Simulation summary

Sn on ZnS(110) was studied in DFT-r2SCAN, where its interfacial energy σ equals 0.50 J/m2.

Within r2SCAN+rVV10 with HSE06 band edges, tetragonal CuInSe$_2$(101) covered by W(110) (Im$\bar{3}$m) (remark: this method failed a lab check: a barrier's change between two metals on one substrate) is found to have a Φ$_{Bn}$ of 0.00 eV and a Φ$_{Bp}$ of 0.74 eV.

a film of Ir$_2$Si on N-terminated diamond(100) was studied in DFT-r2SCAN, where its interfacial energy σ equals 3.67 J/m2.

Within a dielectric-dependent hybrid + SOC, the junction between SrSnO$_3$ and Sr$_x$Pb$_{1-x}$HfO$_3$ (x = 0.5) (substrate: Sr$_{0.5}$Pb$_{0.5}$HfO$_3$(001)) (remark: this method failed a lab check: barrier for electrons) is found to have a conduction-band edge of Sr$_{0.5}$Pb$_{0.5}$HfO$_3$ above that of SrSnO$_3$ of 1.550 eV.

Cu(001)/bixbyite-structured In$_2$O$_3$(110) was studied in r2SCAN+rVV10 with HSE06 band edges, where its Φ$_{Bn}$ equals -0.04 eV.

Within r2SCAN+rVV10, rhombohedral Ti$_5$Al$_2$C$_3$(0001) deposited on orthorhombic MoO$_3$(100) is found to have a smallest cross-interface atomic separation of 1.95 angstrom and an interface dipole barrier of -1.68 eV.

Fd-3m La2Zr2O7(110) on Pm-3m SrTiO3(110) was studied in r2SCAN+rVV10, where its separation work equals 1.00 J/m2, its smallest cross-interface atomic separation equals 1.97 angstrom and its interface dipole barrier equals -0.61 eV.

Within DFT-r2SCAN, SiO$_2$/Si(110) abrupt interface with Al substituted for Si (0.8×10¹⁴ per cm²) (remark: includes band bending; an idealized interface; this method failed its lab check) is found to have a dopant-induced potential step at the SiO$_2$/Si interface (positive when SiO$_2$ bands rise relative to Si) of 0.13 eV.